When F vacancy in SrAlF5 (space group P21/c) (site 4e at 0.22 0.61 0.85) is calculated with r2SCAN with HSE06 band edges, the photoluminescence linewidth at 300 K for recombination of a valence-band hole with the defect in charge state 0 is 0.96 eV.

We ran r2SCAN with HSE06 band edges on a Ti atom occupying a La lattice site in hexagonal La₂O₃ (space group #164) and found that its number of unpaired electrons (q = +1) is 0.00, its number of unpaired electrons (q = 0) is 1 and its number of unpaired electrons (q = -2) is 1.

When a Fe atom occupying a Zn lattice site in calcium zinc oxide Ca₂ZnO₃ (space group #36) (in the growth that favours it most) is calculated with r2SCAN with HSE06 band edges (remark: further charges may be stable), the formation energy ΔEf with the Fermi level at the center of the bandgap is -0.58 eV.

We ran r2SCAN meta-GGA on the (101) surface of ytterbium rhodium silicide YbRh₂Si₂ (space group #139) (top layer half a layer of Yb, then Rh) and found that its isotropic surface stress f (tensile positive) is 0.7 N/m.